Computed values

Formula & Space group & System & Method & Cell volume per atom [Å^3/atom] \\
\hline
Ge3Si3C2 & Pm & +0.5% biaxial strain in the (001) plane & PET-MAD-S 1.6 (machine-learned potential) & 16.3 \\